DFT results

rev-vdW-DF2 run on B2 ScAl finished: energy of a Cmcm structure above this one = 0.047 eV/atom